We ran DFT-r2SCAN on an O vacancy near the interface of Al2O3 on In-terminated InAs(001) (1.8 Å into the amorphous Al2O3 from interface 2, the lower cation-terminated (001) face of InAs against Al2O3, at a site bonded to 3 Al) (remark: one site in one model; shallow levels aren't counted; the defect moves or rebonds away from this site; a lower structure may be missing) and found that its q (E$_{VBM}$ ≤ E$_{F}$ ≤ E$_{CBM}$, InAs) is 2 e.